DFT results

r2SCAN+rVV10 with HSE06 band edges predicts that a Se-on-Cd antisite in hexagonal CdSe (in the growth environment that most promotes this defect) (remark: further charges may be stable) has a formation energy (charge +2, Fermi level at VBM) of 0.88 eV, a formation energy (charge +1, Fermi level at VBM) of 1.03 eV, a formation energy (charge 0, Fermi level at VBM) of 1.47 eV, a formation energy (charge -1, Fermi level at VBM) of 3.12 eV and a formation energy (charge -2, Fermi level at VBM) of 4.60 eV.
r2SCAN with HSE06 band edges gives an Al dopant on a Si site in Ba2AgSi3 in No. 70 (Wyckoff site 32h, x = 0.11, y = 0.3, z = 0.88, growth conditions giving the lowest defect formation energy) a formation energy (charge 0, Fermi level at VBM) of 0.50 eV and a formation energy (charge -1, Fermi level at VBM) of 0.51 eV.
r2SCAN predicts that a Ge5Se6(131) slab in No. 12 (terminated by Ge5Se6 over Ge5Se6) has an E_vac − EF of 5.00 eV.
r2SCAN with HSE06 band edges predicts that interstitial H in Ba2LaSbO6 in R-3 has an ε(1-/1+) − Ev of 3.92 eV and an Ec − ε(1-/1+) of 1.93 eV.